DFT (LDA) gives Nb<sub>3</sub>Co<sub>3</sub>Ni<sub>5</sub> in #8 an electronic density of states near the Fermi level (within about 0.4 eV) of 0.965 states/eV per atom and a largest atomic spin magnetic moment of 0.000 μB.
DFT-PBEsol gives Zr<sub>8</sub>CN<sub>7</sub> in #2 an electronic density of states near the Fermi level (within about 0.4 eV) of 0.312 states/eV per atom.
revTPSS gives a phosphorus substitutional on carbon (PC) in HfTiC in #160 (under +0.5% of biaxial strain in the (0001) plane, 25% P) an electronic density of states near the Fermi level (within about 0.4 eV) of 0.638 states/eV per atom.
RPBE predicts that a tantalum substitutional on zirconium (TaZr) in Zr<sub>2</sub>MoRh<sub>3</sub> in #166 (under -1.5% of biaxial strain in the (0001) plane ({111} on the underlying cubic axes), 1 in 8) has an electronic density of states near the Fermi level (within about 0.4 eV) of 0.929 states/eV per atom.
DFT (r2SCAN) gives ordered In<sub>0.25</sub>Ga<sub>0.25</sub>Al<sub>0.5</sub>Sb in #16 an electronic density of states near the Fermi level (within about 0.4 eV) of 0.350 states/eV per atom.
DFT-PBEsol gives a nitrogen substitutional on carbon (NC) (site 2 of 3) in ZrTa<sub>4</sub>C<sub>5</sub> in #166 (1 in 20) an electronic density of states near the Fermi level (within about 0.4 eV) of 0.291 states/eV per atom.
DFT-PBE gives tetragonal Sn3In3ZrCa in P4mm an electronic density of states near the Fermi level (within about 0.4 eV) of 0.508 states/eV per atom.
DFT-PBEsol predicts that NiAs-type AuSn has an electronic density of states near the Fermi level (within about 0.4 eV) of 0.338 states/eV per atom.
BLYP predicts that a cadmium substitutional on tin (CdSn) in Ni<sub>4</sub>AuCuSn<sub>2</sub> in #166 (1 in 8) has an electronic density of states near the Fermi level (within about 0.4 eV) of 0.548 states/eV per atom.
r²SCAN+D3(BJ)-ATM gives a neutral Pt-on-Ga antisite (5-fold site) in YPtGa3 in I-4m2 (25-atom cell) an electronic density of states near the Fermi level (within about 0.4 eV) of 0.403 states/eV per atom.
DFT (r2SCAN) gives a magnesium substitutional on zinc (MgZn) in ZnPb in #221 (1 in 16) an electronic density of states near the Fermi level (within about 0.4 eV) of 0.442 states/eV per atom.
optB88-vdW predicts that NbSSe in #6 (remark: doubtful) has an electronic density of states near the Fermi level (within about 0.4 eV) of 0.649 states/eV per atom.
DFT-PBE gives SrPbRuFeO6 in F-43m (remark: doubtful) an electronic density of states near the Fermi level (within about 0.4 eV) of 0.446 states/eV per atom.
DFT-PBEsol predicts that a lanthanum substitutional on hafnium (LaHf) in HfB<sub>2</sub> in #164 (1 in 18) has an electronic density of states near the Fermi level (within about 0.4 eV) of 0.074 states/eV per atom.
PBE+D4 predicts that P in #64 has an electronic density of states near the Fermi level (within about 0.4 eV) of 0.074 states/eV per atom.
rev-vdW-DF2 gives Nb<sub>4</sub>W<sub>4</sub>Al<sub>23</sub>Zn in #139 an electronic density of states near the Fermi level (within about 0.4 eV) of 0.353 states/eV per atom.
r²SCAN+rVV10 predicts that La<sub>5</sub>Sn<sub>3</sub>I in #193 has an electronic density of states near the Fermi level (within about 0.4 eV) of 0.783 states/eV per atom.
DFT-PBEsol predicts that Hf<sub>2</sub>Al in #140 has an electronic density of states near the Fermi level (within about 0.4 eV) of 0.976 states/eV per atom.
RPBE predicts that a lead substitutional on aluminum (PbAl) (site 2 of 3) in InAl<sub>5</sub>As<sub>6</sub> in #164 (5% Pb) has an electronic density of states near the Fermi level (within about 0.4 eV) of 0.274 states/eV per atom.
SCAN gives HfPdAl in F-43m (remark: doubtful) an electronic density of states near the Fermi level (within about 0.4 eV) of 1.118 states/eV per atom.
DFT-PBE predicts that a neutral hydrogen interstitial (H<sub>i</sub>) in La<sub>2</sub>NiSi<sub>3</sub> in #187 (24-atom cell) has an electronic density of states near the Fermi level (within about 0.4 eV) of 0.644 states/eV per atom.
DFT (LDA) gives a neutral vacancy on the niobium sublattice (VNb) (site 2 of 3) in ordered Ta<sub>0.25</sub>Nb<sub>0.75</sub>N in #25 (32-atom cell) an electronic density of states near the Fermi level (within about 0.4 eV) of 0.246 states/eV per atom.
DFT-PBE gives a carbon substitutional on nitrogen (CN) (next to 4 Hf and 2 Zr) in HfZr<sub>2</sub>N<sub>3</sub> in #139 (16.7% C) an electronic density of states near the Fermi level (within about 0.4 eV) of 0.295 states/eV per atom.
DFT-PBEsol predicts that an antimony substitutional on titanium (SbTi) in a sheet of TiSe<sub>2</sub> (under +3% of biaxial strain in its plane, 14.3% Sb) has an electronic density of states near the Fermi level (within about 0.4 eV) of 0.252 states/eV per atom.
PBE+D3(BJ) gives a neutral vacancy on the sulfur sublattice (VS) (next to 1 Ge and 2 Si) in ordered Sn<sub>0.25</sub>Si<sub>0.25</sub>Ge<sub>0.5</sub>SSe in #6 (24-atom cell) (remark: doubtful) an electronic density of states near the Fermi level (within about 0.4 eV) of 0.149 states/eV per atom.
DFT-PBE predicts that a lead substitutional on cadmium (PbCd) in LiCdC<sub>12</sub> in #191 (1 in 4) has an electronic density of states near the Fermi level (within about 0.4 eV) of 0.214 states/eV per atom.
DFT-PBEsol predicts that Lu<sub>2</sub>LaYB<sub>16</sub> in #6 has an electronic density of states near the Fermi level (within about 0.4 eV) of 0.116 states/eV per atom and a ΔE<sub>mix</sub> vs. Pmc21 LuLaB<sub>8</sub> and Pmc21 LuYB<sub>8</sub> of 1.842 meV/atom.
AM05 predicts that CrSi<sub>2</sub> in #139 has an electronic density of states near the Fermi level (within about 0.4 eV) of 0.166 states/eV per atom.
DFT (r2SCAN) gives GeSi<sub>3</sub>C<sub>3</sub>Sn in #156 an electronic density of states near the Fermi level (within about 0.4 eV) of 0.124 states/eV per atom.
DFT (r2SCAN) gives Mo2CrWB16 in P-1 an electronic density of states near the Fermi level (within about 0.4 eV) of 0.102 states/eV per atom.
DFT (r2SCAN) gives a neutral Te vacancy in TaWSe3Te in P3m1 (24-atom cell) (remark: doubtful) an electronic density of states near the Fermi level (within about 0.4 eV) of 0.438 states/eV per atom.
DFT (LDA) predicts that cubic Laves phase CaAl<sub>2</sub> has an electronic density of states near the Fermi level (within about 0.4 eV) of 0.522 states/eV per atom.